We ran a learned potential on melt-quenched amorphous Si0.74Y0.26O1.87 and found that its density is 2.941 g/cm³, its number density is 68.88 atoms/nm³ and its mean coordination number (CN) of cations is 4.582.

When melt-quenched amorphous AlSiOxNy (Al:Si = 55:45, O:N = 58:42) is calculated with r2SCAN+rVV10 (remark: a learned potential made the glass), the density is 2.981 g/cm³, the modulus of elasticity is 180 GPa, the cation coordination number (mean) is 4.23, the bond length (mean) is 1.782 angstrom and the formation energy per atom (E_form) is -2.25 eV atom⁻¹.